ZrTiWSi₂ in Cmmm; r2SCAN+rVV10; density of states within about 0.4 eV of the Fermi energy 0.388 states/eV per atom
ScCoCuSn in F-43m, Au incorporated on the Cu sublattice, 1 in 8; DFT-LDA; density of states within about 0.4 eV of the Fermi energy 0.722 states/eV per atom
ordered Li₂RhAl₀.₇₅Ga₀.₂₅ in P-43m; r²SCAN; density of states within about 0.4 eV of the Fermi energy 0.287 states/eV per atom; ΔH_mix relative to Li₂RhGa (F-43m) and Li₂RhAl (F-43m) -1.039 meV per atom
IrCo₂Pt in P4/nmm, Ga incorporated on the Pt sublattice, 1 in 8; GGA-PBEsol; density of states within about 0.4 eV of the Fermi energy 1.381 states/eV per atom; spin polarization P close to the Fermi level -14.33 %; total spin magnetic moment of the cell 25.62 Bohr magnetons; maximum spin magnetic moment on a single atom 1.780 Bohr magnetons
Ni8SnAs2 in P-1; vdW-DF3-opt1; density of states within about 0.4 eV of the Fermi energy 0.725 states/eV per atom
Hf2TaGe6 in C222, neutral Ge vacancy (next to 5 Ge, 4 Hf and 1 Ta), 36-atom cell; HSE; density of states within about 0.4 eV of the Fermi energy 0.306 states/eV per atom
Ca3GaN in Pm-3m, neutral Ga vacancy, 35-atom cell; DFT-LDA; density of states within about 0.4 eV of the Fermi energy 0.685 states/eV per atom
VIrRh₂ in P4/mmm, neutral C interstitial defect, 32-atom cell; HSE; density of states within about 0.4 eV of the Fermi energy 0.445 states/eV per atom